Calculated properties

PBE+U gives Ba2NiNbO6 (space group R-3m) (remark: the magnetic order is undecided) a magnetization M of 0.00 Bohr magnetons per atom.
r2SCAN predicts that Ta$_{3}$SrAg$_{3}$O$_{10}$ (space group Fmm2) has a magnetization M of 0.00 Bohr magnetons per atom.
r2SCAN gives MgCoNiGa (space group F-43m) a magnetization M of 0.00 Bohr magnetons per atom.
r²SCAN+rVV10 gives PdMgBiRbO$_{6}$ (space group P312) a magnetization M of 0.00 Bohr magnetons per atom.